Compound	System	Theory	Remark	Result
transfer of one O atom from adsorbed CH3NC(CH3)(O)NCH3 to the Ru(10-15) surface to leave adsorbed Me-amd	Me-amd: N,N'-dimethylacetamidinate	r²SCAN+rVV10//rev-vdW-DF2	not checked against measurements	reaction energy at infinite separation of the adsorbed species -1.32 eV
clean molybdenum (110) surface	reaction Hhfac → hfac* + H* (by O-H scission; Hhfac = hexafluoroacetylacetone (enol)), 1.12 nm² supercell	RPBE//r²SCAN+rVV10	not checked against measurements	reaction energy with the products still adsorbed and the surface annealed, referenced to the separated reactants -2.29 eV